optB88-vdW//rev-vdW-DF2 predicts that the reaction MoCl5* + Si* → MoCl4* + SiCl* on Mo(321) (remark: the same calculation in rev-vdW-DF2 missed its lab check; the barrier may be far too high, as the path may not begin at the reactant's lowest pose; only an estimate, as no saddle converged) has an activation barrier with respect to the separately adsorbed reactants of 1.99 eV.

r²SCAN+rVV10//rev-vdW-DF2 gives the reaction of adsorbed hfac with adsorbed HCOOH to give adsorbed Hhfac and adsorbed HCOO on Ru(0001) (Hhfac: hexafluoroacetylacetone (enol), hfac: hexafluoroacetylacetonate) (remark: the same calculation in rev-vdW-DF2 missed its lab check; a lower minimum lies just before the saddle) an activation barrier with respect to the separately adsorbed reactants of 0.06 eV.